DFT results

Calculations on InAl2P2Sb (P3m1) (+2.4% biaxial strain in the (0001) plane) with HSE06 yield a computed band gap of 0.34 eV.